With DFT-PBE, we obtain for Sn3Ge5 in P3m1 (at 1 GPa) a ΔV/V of -2.006 %. Calculations on GePb<sub>2</sub>C<sub>2</sub> in R3m, No. 160 (pressure: 3 GPa) with rVV10 yield a ΔV/V of -5.442 %. With DFT-PBEsol, we obtain for Cs<sub>4</sub>TiSnCl<sub>12</sub> (cesium titanium tin chloride) in P4/mmm, No. 123 (pressure: 1 GPa) a ΔV/V of -6.569 %. Calculations on ZrRuBi intermetallic in P-62m, No. 189 (pressure: 6 GPa) with DFT-PBEsol yield a ΔV/V of -3.445 %. Calculations on rhombohedral Sb in R-3m (at 4 GPa) with DFT-PBEsol yield a ΔV/V of -7.262 %. Calculations on Sr<sub>2</sub>ZrHfO<sub>6</sub> (strontium zirconium hafnium oxide) in P4/mmm, No. 123 (pressure: 8 GPa) with DFT (r2SCAN) yield a ΔV/V of -4.132 %. Calculations on scheelite-type KTcO4 in I41/a (at 12 GPa) with DFT-PBE yield a ΔV/V of -24.76 %. With DFT-PBEsol, we obtain for TaPbSe<sub>2</sub> (tantalum lead selenide) in P-6m2, No. 187 (pressure: 4 GPa) a ΔV/V of -5.025 %. Calculations on W<sub>2</sub>Sn<sub>2</sub>S<sub>3</sub>Se<sub>5</sub> in P3m1, No. 156 (pressure: 6 GPa) with PBE+D3(BJ) yield a ΔV/V of -9.053 %. Calculations on Ta2CrN3 in P-62m (at 3 GPa) with DFT-PBEsol yield a ΔV/V of -0.914 %. With rev-vdW-DF2, we obtain for AlB<sub>3</sub>N<sub>4</sub> in P-6m2, No. 187 (pressure: 4 GPa) a ΔV/V of -12.12 %. Calculations on Sb<sub>2</sub>Te<sub>3</sub> in R-3m, No. 166 (pressure: 1 GPa) with PBE+D3(BJ) yield a ΔV/V of -2.203 %. Calculations on WMoO<sub>2</sub>S<sub>2</sub> in P-6m2, No. 187 (pressure: 6 GPa) with PBE+D3(BJ) yield a ΔV/V of -7.146 %. With DFT-PBE, we obtain for SiO2 in P6222 (at 5 GPa) a ΔV/V of -3.587 %. Calculations on Ta2NbW2C5 in R-3m (at 2.5 GPa) with DFT-PBEsol yield a ΔV/V of -0.688 %. Calculations on Sc2InGaO6 in P-6m2 (at 6 GPa) with DFT-PBEsol yield a ΔV/V of -3.093 %.